First-principles data

formula; system; theory; total spin population on the In atoms [electrons]; total spin population on the Mo atoms [electrons]; total spin population on the O atoms [electrons]
c-indium oxide; molybdenum substitutional on indium, +1 charge state, total spin 1, In site with 6 bonds to O averaging 2.19 Å, approximate point group C2; DD-PBE0 on HSE06 geometries; 0.06; 1.62; 0.32